Within HSE06 hybrid DFT, Ga2AlP2As [P3m1] (+3.6% (0001) biaxial strain, out-of-plane dimension fixed) is found to have a calculated minimum direct energy gap of 1.689 eV. Within WC, ordered Mg0.8Hg0.2O [C2/m] (remark: doubtful: it includes the strain energy of another functional's geometry) is found to have a formation enthalpy of -2.2 eV atom⁻¹.